Simulation summary

When SnB2O3F2 (P31m) (element: B, hole: whole) is calculated with r²SCAN, the distance of the first peak above the first inflection is 2.9 eV. We ran r²SCAN on cristobalite-like BPO4 (element: O, hole: whole) and found that its distance of the first peak above the first inflection is 1.9 eV. We ran r²SCAN on BaBOF3 (P21/c) (element: B, hole: whole) and found that its distance of the first peak above the first inflection is 0.4 eV.